Computed values

Calculations on an O atom (bonded to 2 In and 1 Ga; 2.74 Å from the defect) at an O vacancy (charge 0; the missing O was bonded to 2 In and 1 Ga; nearest metals Ga at 1.6 Å, In at 1.7 Å, In at 2.5 Å, In at 3.5 Å and In at 3.5 Å) in amorphous InGaZnO4 generated with a cooling rate of 270 K/ps with HSE06 on r2SCAN geometries (remark: such values missed their lab check; a learned potential made the glass) yield a C_Q (e²qQ/h) of ¹⁷O of 3.73 MHz.